First-principles data

| compound | symmetry | system | theory | remark | result | experiment |
|---|---|---|---|---|---|---|
| trigonal PbPoMnO6 | P312, No. 149 | - | mBJ | - | theoretical largest gap near E_F 0.795 eV; theoretical gap between the highest occupied and lowest unoccupied levels 0.795 eV | - |
| rhombohedral Mn3Fe2Co2 (11-20) surface | R3m, No. 160 | film thickness 3.6 Å | r²SCAN | doubtful | work function φ 3.86 eV | - |
| RuAl2 | Fddd | Cd substituting for Ru, 1 in 8 | PET-OMAD-S (machine-learned potential) | - | substitutional energy 3.69 eV | - |
| rhombohedral LaY3Zr4O14 | R-3m, No. 166 | - | r²SCAN | - | enthalpy of formation -3.85 eV per atom | - |
| tetragonal Zr4MoIn3 | P4/mmm, No. 123 | neutral Mo antisite on the Zr site (12-fold site), 32-atom cell, chemical potentials of the pure elements | r2SCAN+D3(BJ) | - | formation enthalpy 2.14 eV | - |
| tetragonal Cs4RhO4 | I4/m, No. 87 | - | HSE | not the ground state | theoretical E_gap 2.37 eV | - |
| Ti3ZnAl | Cmcm | (010) surface, 10.3 Å film | HSE12 | - | work function φ 4.12 eV | - |
| tetragonal Yb5Au3 | I4/mcm, No. 140 | neutral interstitial Au, 32-atom supercell | r²SCAN | doubtful | density of states within about 0.4 eV of the Fermi energy 6.081 states/eV per atom | - |
| LiLuPdGe | F-43m | Zr substituting for Lu, 1 in 8 | r²SCAN | - | a-axis length 6.390 Å; average of the 8 shortest interatomic distances from the doping site 2.731 Å; volumetric strain based on volume per atom -0.360 % | - |
| Cd5ZnS2Te4 | P1 | P substituting for Te (site 3 of 4), 1 in 8 | r²SCAN | - | substitutional energy 1.53 eV | - |
| MgCd4Se5 | - | film with its surfaces parallel to the (010) planes, ≈9-Å-thick layer, film plane {110} in the underlying cubic frame, outermost Se exchanged for Te | HSE | - | electron affinity χ 3.56 eV | - |
| orthorhombic LiCu2Ag2Zn4 | Immm, No. 71 | - | HSE | - | density of states within about 0.4 eV of the Fermi energy 0.225 states/eV per atom; ΔE_mix vs. I4/mmm LiAg4Zn4 and I4/mmm LiCu4Zn4 20.41 meV/atom | - |
| rhombohedral Bi2Te3 | R-3m | sheet, 1 layer | r2SCAN+D3(BJ) | - | theoretical direct band gap 1.529 eV | bulk Bi2Te3 (R-3m): smallest direct gap = 0.18 eV |
| tetragonal La2Pt4GaAl3 | P-4m2, No. 115 | - | HSE | - | density of states within about 0.4 eV of the Fermi energy 0.579 states/eV per atom | - |
| cubic HfNH (110) surface | F-43m, No. 216 | film thickness 5.2 Å | TASK | - | theoretical direct band gap 2.361 eV | - |
| orthorhombic digallium pentatelluride | Cmc2_1, No. 36 | - | rev-vdW-DF2 | - | cell volume per atom 32.1 Å³/atom | - |
| orthorhombic Sn2ZnO3 | Pmmn, No. 59 | - | rVV10 | - | cell volume per atom 18.3 Å³/atom | - |
| monoclinic Fe2RuIr8 | C2/m, No. 12 | - | GGA-PBEsol | not the ground state | ρ 19.59 g cm⁻³; average nearest-neighbor distance 2.647 Å; a-axis length 8.437 Å; b-axis lattice constant 3.779 Å; lattice constant c 9.649 Å; lattice parameter β (conventional cell) 105.3 ° | - |
| BaMgZn2Ga2 | P-3m1 | (11-20) surface, 8.8 Å film | r²SCAN | - | work function φ 3.44 eV | - |
| tetragonal Ta3TiC4 | I4/mmm, No. 139 | - | LAK | - | density of states within about 0.4 eV of the Fermi energy 0.293 states/eV per atom | - |
| trigonal YGaGe | P3m1, No. 156 | neutral missing Ge atom, 24-atom cell, chemical potentials of the pure elements | GGA-PBEsol | - | formation enthalpy 0.60 eV | - |
| trigonal Ni2SbTe3 | P-3m1, No. 164 | Ga substituting for Ni (next to 6 Te), site fraction 1/12 | OFR2 | doubtful: it includes the strain energy of another functional's geometry | substitutional energy 0.37 eV | - |
| RbMnO2 | P-1 | neutral O vacancy (site 4 of 6), 24-atom cell | DD-r2SCANH | not the ground state; doubtful: the run may have ended in a false, metastable or unconverged electronic or spin state | theoretical largest gap near E_F 2.249 eV; theoretical gap between the highest occupied and lowest unoccupied levels 2.249 eV | - |
| monoclinic CsRbCd2Sb2 | C2/m, No. 12 | - | GGA-PBEsol | - | a-axis length 8.329 Å; b-axis lattice constant 4.825 Å; lattice constant c 11.28 Å; ρ 5.033 g cm⁻³; average nearest-neighbor distance 3.167 Å; average distance d_avg from Rb to the 12 nearest atoms 3.882 Å | - |
| triclinic Cd6ZnSTe6 | P1, No. 1 | Ga substituting for Cd (site 3 of 6), site fraction 1/12 | r²SCAN | - | theoretical largest gap near E_F 0.886 eV; theoretical gap between the highest occupied and lowest unoccupied levels 0.000 eV | - |
| monoclinic SrZrAs2O8 | C2/m, No. 12 | Sn substituting for As, site fraction 1/6 | DD-r2SCANH | - | theoretical gap between the highest occupied and lowest unoccupied levels 4.697 eV; net spin magnetisation per cell 1 μB; maximum spin magnetic moment on a single atom 0.819 μB | - |
| cubic Mg3ZnO4 | P-43m, No. 215 | Cu substituting for Zn, site fraction 1/4 | PET-OMat-S+D3(BJ) (machine-learned potential) | - | substitutional energy 2.68 eV | - |
| rhombohedral La3CoBi | R-3m, No. 166 | Si substituting for Bi, site fraction 1/7 | PET-OMat-S (machine-learned potential) | - | substitutional energy 1.44 eV | - |
| tetragonal PtAg (110) surface | P4/nmm, No. 129 | film thickness 7.9 Å | GGA-PBEsol | - | work function φ 4.99 eV | - |
| monoclinic Ba2ZnSn | P2_1/m, No. 11 | - | GGA-PBEsol | without LO-TO splitting | maximum zone-center phonon frequency (no LO-TO splitting) 132 cm-1 | - |
| monoclinic Fe3Pt4Ni2 (001) surface | C2/m, No. 12 | film thickness 7.6 Å | EAM (force field) | - | surface formation energy 2.67 J/m^2 | - |
| Li2GeS3 | Imm2 | - | N12 | - | median energy of optical excitations 6.590 eV | - |